Computed values

crystal	system	theory	remark	electron binding energy of occupied level 7, numbered downward from the highest with degenerate levels taken together [eV]	electron binding energy of occupied level 8, numbered downward from the highest with degenerate levels taken together [eV]	electron binding energy of occupied level 9, numbered downward from the highest with degenerate levels taken together [eV]
gaseous GeMe3I	name: iodotrimethylgermane	G0W0@ωB97X-D3(BJ)//ωB97X-D3(BJ)	not checked against measurements	20.6	22.4	23.3